| Crystal | Case | Theory | Remark | Result |
|---|---|---|---|---|
| intermediate of the gas-phase reaction Ru(C2H5)Cp(CO)2 + Si(NH2)(OSiH3)3 → Ru(NHSi(OSiH3)3)Cp(CO)2 + C2H6 | singlet, in which the incoming O or N is bound to a CO's carbon; second reactant: a molecular model of an amino group on oxide; surface modeled: silicon oxynitride | r2SCAN-D4//ωB97X-D3(BJ) | not checked against measurements | enthalpy at 298 K relative to the separated reactants 41.2 kJ/mol |
| the reaction SiH3OCH3* → SiH2OCH3* + H* on Si-terminated HfSi(210) (axes b < c < a) | - | rev-vdW-DF2 | this method missed its lab check | activation barrier from the adsorbed reactant 0.15 eV; energy of the transition state relative to the gas-phase reactant -1.53 eV |